Formula; Symmetry; Case; Method; Remark; Result
SnAt2; No. 186; 2D form, number of layers: 1; r2SCAN+rVV10; -; electron affinity χ 3.7 eV
MnIr3; I4/mmm; neutral B interstitial, 32-atom cell, Ir-rich; PBEsol; -; energy of formation 0.8 eV
Pd7MgAs2Te2; No. 139; Ge atom occupying an As lattice site (Ge_As), sublattice concentration 1/4; HSE06; -; substitution energy E_sub 0.3 eV
Cu2V; No. 71; -; r²SCAN; -; average volume per atom 12 Å³ per atom
CrInScF6; No. 5; -; TASK; -; highest spin magnetic moment among all atomic sites 3.878 μB
Zr5Ge3O; No. 193; -; HSEsol; -; average DOS within approximately ±0.4 eV of the Fermi level 0.346 states/eV per atom
fergusonite LuNbO4; C2/c; Sr substituting for Lu, 1 in 4; PBEsol; doubtful: the moment doesn't fit the electron count, so bands are partly filled on this k-mesh; "net spin magnetic moment per cell 0.798 μB; highest spin magnetic moment among all atomic sites 0.073 μB"
α-PbO2-type magnesium fluoride; -; (010) slab, 8.3 Å thick; r²SCAN; -; electron affinity χ 1.6 eV
Au2In3Sb2P3; No. 8; -; MACE-MPA-0 (machine-learned potential); -; formation energy per atom 0.1 eV per atom
BaLi2GeO4; No. 121; (100) slab, 13.4 Å thick; r2SCAN+D3(BJ)-ATM; -; electron affinity χ 2.5 eV
Zr4C3O; No. 65; P atom occupying an O lattice site (P_O), sublattice concentration 1/4; vdW-DF3-opt2; -; average DOS within approximately ±0.4 eV of the Fermi level 0.261 states/eV per atom
Pd7Ru; No. 225; Mo atom occupying a Ru lattice site (Mo_Ru), sublattice concentration 1/4; HSE06; doubtful: the cells may be in different spin or electronic states, so their differences needn't come from the stated change; average DOS within approximately ±0.4 eV of the Fermi level 0.634 states/eV per atom